HSE06 run on monoclinic HfO2 in P21/c, #14, defect pair of a scandium atom occupying a hafnium lattice site and interstitial hydrogen (Sc(Hf)–H(i)), charge -1, spin 1/2, about C1 symmetry, nucleus: Hf with 7 O at 2.09 to 2.24 Å and 1 H at 2.35 Å, with the most spin (remark: hardly checked against measurements for such a metal; this charge is never the stable one; the orbital term is left out, and may be large; the isotropic part lacks core polarization) finished: principal component of A(¹⁷⁷Hf) with the smallest absolute value = -11.5 MHz, ¹⁷⁷Hf A-tensor eigenvalue of intermediate magnitude = -25.4 MHz, largest-magnitude principal value of the ¹⁷⁷Hf hyperfine tensor = -30.9 MHz